C9H6AuClN3PS3 (P-1), at 4 GPa; HISS; calculated bandgap energy 4.00 eV
Mg₃Y₃PtCu₂ (P6̄2m, #189); OFR2; calculated bandgap energy 0.00 eV
CS₁₄ (R3̄m, #166), at 1 GPa; HSE06+D3; calculated bandgap energy 3.53 eV
Al₇P₂AsSb₄ (R3m, #160); r²SCAN; calculated bandgap energy 0.75 eV